First-principles data

Compound; Case; Method; Remark; Closest Al-O separation at the solute atom [Å]; q_Bader of the Al solute [e]; Site volume of the Al solute from Voronoi tessellation [Å3]
Al occupying an interfacial Ti site in the coherent C54 TiSi2(001)/O-terminated α-quartz SiO2(0001) heterostructure; most stable site, one solute atom per 0.59 nm², matched at 1:1 surface cells, rotated by 0.1°, SiO2 strained by -2.9% and -3.4%, with a the shortest axis and c the longest; DFT-r2SCAN; an idealized interface, with no sites tried inside the SiO2; 1.69; 2.36; 13.7